formula & space group & system & expt. & functional & remark & result \\
\hline
ordered GaP$_{0.5}$As$_{0.5}$ & P$\bar{4}$m2, tetragonal & - & GaP0.5As0.5 (alloy, F-43m): band gap 2.05 eV & HSE06@PBE & - & theoretical widest gap near the Fermi level 1.577 eV; theoretical gap between filled and empty levels 1.577 eV \\
SnSi7 & C2/m & - & - & PBE & doubtful: it includes the strain energy of another functional's geometry & formation energy 0.08 eV/atom \\
GeSb$_2$Se$_2$Te$_2$ & - & bismuth on the tellurium site (3-fold site) in a sheet, 1 out of 8 & - & PBE & - & lattice constant a 4.152 Å; height between the outermost atoms 10.88 Å; mean distance from the doped site to its 3 nearest neighbours 2.825 Å; change in area per atom 0.417 % \\
ordered In$_{0.75}$Ga$_{0.25}$As$_{0.5}$Sb$_{0.5}$ & Pm, monoclinic & neutral copper interstitial, 32-atom host supercell & - & PBEsol & - & density of states within about 0.4 eV of the Fermi level 0.386 states/eV per atom \\
HfSSe & - & neutral vacancy on the hafnium sublattice (next to 4 S and 2 Se) in a sheet, 36-atom host supercell & - & PBE & - & work function 6.28 eV \\
Y2GeI2 & C2/m & - & - & PET-OMAD-S+D3(BJ) (machine-learned potential) & - & bulk modulus 32 GPa \\
phosgenite-type Pb$_2$CO$_3$Br$_2$ & - & selenium on the bromine site (13-fold site), 1 out of 8 & - & LDA & - & largest spin moment on one atom 0.243 μB \\
LiH & R$\bar{3}$m, rhombohedral & neutral vacancy on the lithium sublattice, in-plane strain: -2.4% biaxial, plane: (111), cell size: 54 atoms, μ_H at the H-rich limit & - & r2SCAN+rVV10 & doubtful: it includes the strain energy of another functional's geometry & formation energy 2.54 eV \\
SnGeSbGaTe$_5$ & P3m1, trigonal & - & - & rVV10 & - & energy of mixing from Ge2SbGaTe5 and Sn2SbGaTe5 in the P3m1 structure 2.745 meV/atom \\
ordered Al$_{0.5}$Ga$_{0.5}$As & Cm, monoclinic & neutral gallium antisite on the arsenic site (site 2 of 4), 32-atom host supercell & - & LDA & doubtful & net spin moment of the cell 0.079 μB \\
trigonal Te & - & neutral tellurium vacancy, vs. pure elements, 27 atoms/cell & Te (P3121): vacancy formation energy 0.8 eV (single crystal, approximate, from quenched-in acceptor concentration attributed to vacancies, quenching) & SevenNet-l3i5+D3(BJ) (machine-learned potential) & - & formation energy 0.53 eV \\
MgGaAlO$_4$ & R3m, rhombohedral & (11$\bar{2}$0) surface plane, 7.9 Å thick film & - & MS2 & doubtful: it includes the strain energy of another functional's geometry & surface energy 1.07 J/m2 \\
ZnCdMn4S8 & F-43m & - & - & SevenNet-l3i5 (machine-learned potential) & - & elastic Debye temperature 258.9 K \\
NaS$_2$ & I$\bar{4}$2d, tetragonal & (1 1 0) surface plane, 6.9 Å thick film & - & optB88-vdW & doubtful: it includes the strain energy of another functional's geometry & surface energy 0.48 J/m2 \\
HfSiS & P4/nmm, tetragonal & (1 0 0) surface plane, 5.3 Å thick film & - & PET-OMat-S (machine-learned potential) & - & surface energy 1.68 J/m2 \\
ordered Ga$_{0.4}$Al$_{0.6}$P$_{0.8}$As$_{0.2}$ & R3m, rhombohedral & (11$\bar{2}$0) surface plane, 5.8 Å thick film & - & PBEsol & - & mean distance to the nearest neighbour 2.350 Å; distance between the film's outermost nuclei 4.532 Å; shortest distance between two atoms 2.316 Å \\
CdI2-type PtSe$_2$ & - & two-dimensional structure, 3 layers thick & - & PBE+D3(BJ) & - & cleavage energy 0.74 J/m2 \\
Al$_2$CuCo & P4/mmm, tetragonal & neutral copper antisite on the cobalt site, 32-atom host supercell & - & PBEsol & doubtful & net spin moment of the cell 0.013 μB \\
GaBN2 & R3m & (11-20) surface, 8.6 Å film & - & PBEsol & - & mean distance to the nearest neighbour 1.605 Å; distance between the film's outermost nuclei 7.628 Å; shortest distance between two atoms 1.466 Å \\
In4Ga3AlN8 & P3m1 & Pb substituting for In (site 2 of 4), 1 in 12 & - & r2SCAN & - & lattice constant a 3.357 Å; lattice constant c 22.11 Å; mean distance from the doped site to its 4 nearest neighbours 2.204 Å; change in volume per atom 0.931 % \\
scheelite-type WPbO$_4$ & I4$_1$/a, tetragonal & - & band gap 3.9 eV (scheelite) & PBEsol & - & theoretical band gap 3.07 eV \\
TaAlO$_4$ & C2/m, monoclinic & (0 0 1) surface plane, 18.5 Å thick film & - & PBE0@PBE & - & ionization potential 8.53 eV \\
ordered Ta$_{0.5}$Nb$_{0.5}$N & Pmm2, orthorhombic & (0 1 0) surface plane, 7.3 Å thick film & - & PBEsol & - & work function 4.31 eV \\
Sn$_3$CdO$_4$ & - & two-dimensional structure & - & PBE+D3(BJ) & doubtful: the average over energy may be far from the value at the Fermi level itself, and can even change the other way & density of states within about 0.4 eV of the Fermi level 0.004 states/eV per atom \\